Simulation summary

Calculations on interstitial N next to a vacancy of Ca in Al4Ca [I4/mmm] with PBEsol (remark: not checked against measurements; probably only metastable against splitting into two defects) yield a formation energy above that of the most favorable N site, at the Al-rich extreme where the formation energy of a native defect falls to zero of 0.35 eV, a formation energy above that of the most favorable N site, at the Ca-rich extreme where the formation energy of a native defect falls to zero of 2.48 eV and a defect formation energy relative to the lowest-energy N site, with chemical potentials halfway between their extremes of 1.40 eV.
Calculations on interstitial H near the interface of Al2SiO5 on GaN(0001) (2.8 Å into the amorphous Al2SiO5 from interface 2, the N face, (000-1), of GaN against Al2SiO5, bonded to 1 O at charge +1, bonded to 1 Al at charge -1) with TASK (remark: one site in one model; not converged with the cell's size; its depth differs with its charge; the same calculation in HSE06 missed its lab check) yield a thermodynamic charge transition level ε(+1/-1) referenced to the GaN valence band maximum of 2.88 eV.
Calculations on an Er substitutional on Ga in GaSb (neutral, off-site Er, vacancy–interstitial-like, defect concentration 1×10²⁰ cm⁻³) with r2SCAN + T-matrix and Boltzmann transport (remark: this method missed its lab check) yield a κ_lat at room temperature with the defects modeled as pure mass disorder of 23.3 W/(m·K) and a lattice thermal conductivity κ_L at room temperature including only the force-constant perturbation of the defect of 11.8 W/(m·K).
With ωB97M-V//ωB97X-D3(BJ), we obtain for the gas-phase channel e⁻ + W(CO)₅·C5H5N → W(CO)₅⁺ + C5H5N + 2 e⁻ (py: pyridine) (remark: not checked against measurements; far from the other functionals) a 0 K thermochemical threshold energy of 9.50 eV.
Calculations on a C vacancy with added 2 H near the interface of nitrided SiO2 on the polar faces of 4H-SiC (3.8 Å into the 4H-SiC from interface 1, the Si face, (0001), of 4H-SiC against nitrided SiO2) with HSE06 (remark: one site in one model) yield a spin-only total magnetic moment of the supercell, charge state 0 of 0.00 μB.
Calculations on a Zr atom (bonded to 6 O at 2.01 to 2.24 Å; 2.4 Å from the defect's centre; 1.5 Å into the orthorhombic Hf0.5Zr0.5O2 from the interface) at an O vacancy (charge +2; at the interface) in a stack of orthorhombic Hf0.5Zr0.5O2(100) on amorphous Al2O3 with HSE06 (remark: one small model of the interface; the alloy is an ordered stand-in) yield a q_IAO(Zr) in the ground state of 1.60 e.
Calculations on the aqueous cleavage of the Si-H bond of Si(CH3)3-H (a cluster model of hydrogen-rich SiC or SiCO) by HF (3 further explicit waters, etchant at 1 mol/L, direct path with no adduct) with B3LYP-D4/C-PCM (remark: this method missed its lab check) yield a free-energy increase ΔG at 25 °C between the two states identified by ωB97M-V as setting the barrier of 145.8 kJ mol⁻¹.
Calculations on the reaction Co(EtCp)2* → Co(EtCp)* + (EtCp)* on Co/Si-terminated CoSi2(110) with harmonic transition-state theory on RPBE//rev-vdW-DF2 (remark: DFT didn't follow the whole path) yield a log₁₀ of the forward rate constant k_f (s⁻¹) at 200 °C of -10.6, a log₁₀ of the forward rate constant k_f (s⁻¹) at 300 °C of -6.5, a log₁₀ of the forward rate constant k_f (s⁻¹) at 400 °C of -3.6, a log10 k_b (s⁻¹ per site, unit coverages) at 300 °C of -15.3 and a log10 of the reactive sticking coefficient at 300 °C of -22.4.
With ωB97M-V//r2SCAN+rVV10, we obtain for the reaction Zn(CH3)* + F* + Al(CH3)3(g) → Zn(CH3)2* + AlF(CH3)2(g) at a top Zn atom (originally bonded to 5 F) on (101)-oriented ZnF₂ surface (1.32 nm² surface cell) (remark: not checked against measurements; a state may be metastable) a reaction energy ΔE for taking up the ligand of 0.08 eV.
Calculations on the reaction Cr(NMe2)2* + F* → Cr vacancy + CrF(NMe2)2(g) at a top Cr atom (originally bonded to 5 F) on CrF₃(011̄2) (5-fold-coordinated site) (1.27 nm² surface cell) with HSE06-D3(BJ)//r2SCAN+rVV10 (remark: not checked against measurements; a state may be metastable; another spin state is close in energy; includes a rearrangement of the surface) yield a desorption energy of the etching product of 4.85 eV.
With PBEsol, we obtain for a random distribution of Nb on the Ni sublattice of NiSi [Pnma] (c = 6.2/100 per lattice site, or 12% relative to Ni sites only) (remark: a cell changed shape, which a film might not allow; not fully relaxed) a typical Nb–Nb nearest-neighbor distance of 3.32 Å, a typical separation of Nb from its nearest Ni neighbour of 2.67 Å, a typical separation of Nb from its nearest Si neighbour of 2.48 Å, a typical Ni–Ni nearest-neighbor distance of 2.64 Å, a typical separation of Ni from its nearest Si neighbour of 2.28 Å and a typical Si–Si nearest-neighbor distance of 2.58 Å.
Calculations on the gas-phase protolysis Sn(CH3)3F + HF → Sn(CH3)2F2 + CH4 with ωB97X-D3(BJ) yield an entropy change from separated reactants to the transition state on the singlet potential energy surface at 298 K and 1 bar of -143.0 J/(mol K) and a ΔZPVE from the separated reactants to the singlet TS of -0.5 kJ mol⁻¹.
With DD-r2SCAN, we obtain for an Al vacancy defect in rhombohedral LaAlO₃ (total magnetization (μB): 2 for q = +1, 1 for q = 0, metastable minimum for q = 0) (remark: the same atoms are lower as another defect) a (+/0) defect level above the top of the valence band of 1.20 eV and a donor ionization energy (+/0) of 5.04 eV.
With r2SCAN, we obtain for vacancy-assisted In migration in ZrSi₂ [Cmcm] (replacing Si, paired with a vacancy on the Si sublattice, axis lengths c < a < b) a net Bader charge of the In atom in the transition state of -0.09 e, a μ(In) at the transition state of 0 μB, a relaxation volume ΔV_rel at the transition state of 6.4 Å3, a minimum In-Si distance at the transition state of 2.69 Å and a minimum In-Zr distance at the transition state of 2.88 Å.
With HSE06 at r2SCAN's lattice, we obtain for a substitutional O dopant neighboring a substitutional Sn dopant in C [Fd3̄m] (charge 0, Cs symmetry, atom: the defect's O, with 2 C and 1 Sn as neighbours) a highest single-atom vibrational wavenumber with all other atoms frozen of 950 cm-1.
With r2SCAN molecular dynamics, we obtain for one impact of a neutral 50 eV Ar atom on clean (100) surface of silicon with buckled dimers in a p(2×2) arrangement (normal incidence, impact parameter 1.31 Å to Si (0.7 Å below the top) and 0.90 Å to another Si (1.4 Å below the top), slab at 0 K, at the instant of peak force on the projectile) (remark: the slab is thin for this impact; one trajectory, not a mean) a vertical distance of the projectile below the host's top atom (negative above it) of 0.52 Å.